{"formula": "amorphous SiO₂ surface model (OH coverage = 4.1 nm⁻²)", "case": "band of the wag of CH2 bonded to C and N (2 modes per cell) at the reacting site after the step O-H* + SiMe3(NC4H8) → O-SiMe2(NC4H8)* + CH4, cell area 1.5 nm²", "xc": "rev-vdW-DF2", "remark": "such values missed their lab check in r2SCAN+rVV10; one small patch, and a learned potential made the glass; the product may have lower forms", "intensity-weighted band center in the harmonic approximation [cm^-1]": 1318}